Simulation summary

[rev-vdW-DF2] Al(iPr-amd)I adsorbed on Al/Cu-terminated η2-CuAl(001) (axes b < c < a), iPr-amd: N,N'-diisopropylacetamidinate: Al-N bond length of the adsorbed species = 1.96 Å, maximum C-N bond length within the adsorbate = 1.58 Å, Al-I bond length of the adsorbed species = 2.56 Å